r2SCAN0 run on strontium zirconate [Pnma] finished: theoretical band gap Eg = 6.51 eV
r2SCANh run on sillenite Bi₁₂GeO₂₀ finished: aggregate shear modulus = 33.1 GPa, isotropic Young's modulus = 84.7 GPa, orientation-averaged Poisson's ratio = 0.279, stiffness matrix element C11 = 131 GPa, stiffness matrix element C12 = 29.9 GPa, stiffness matrix element C13 = 29.9 GPa; vs measured: shear modulus 32 GPa, Young's modulus 82 GPa, Poisson's ratio 0.216 (cubic, single crystal, 295 K, Hill average of single-crystal constants, adiabatic, resonance), C11 126 GPa, C12 30.5 GPa (single crystal, constant electric field)
BEEF-vdW run on AlI3 [P21/c] finished: theoretical band gap Eg = 3.21 eV
G0W0@HSE06 run on iron trigallide [P4₂/mnm], using the r²SCAN-relaxed structure finished: theoretical band gap Eg = 0.76 eV
rev-vdW-DF2 run on manganese aluminate spinel (remark: in its own antiferromagnetic order) finished: magnetization M = 0.00 Bohr magnetons per atom
r2SCAN+D4 run on D022 vanadium trialuminide [I4/mmm] finished: cell parameter a = 3.733 Å, cell length c = 8.214 Å; vs measured: a = 3.78, c = 8.321 Å (D022)
revPBE run on beta-potassium borohydride finished: E_f = -0.36 eV per atom; vs measured: KBH4 (Fm-3m): formation enthalpy -227.4 kJ/mol (298 K)
HSEsol run on rock-salt zirconium carbide finished: Debye temperature θD = 742 K; vs measured: Debye temperature 700 K (from elastic constants, per gram-atom basis, average or preferred value)